| compound | method | remark | terrace diffusion hop rate per path at 25 °C [s⁻¹] | terrace diffusion hop rate per path at 100 °C [s⁻¹] | terrace diffusion hop rate per path at 250 °C [s⁻¹] |
|---|---|---|---|---|---|
| single Pd adatom at a triangular-microfacet step edge (B step) on the (0001) face of Ru | transition-state theory on RPBE with PBEsol's prefactor | the same calculation in r2SCAN+rVV10 missed its lab check on barriers | 2.3e+09 | 9.1e+09 | 4.3e+10 |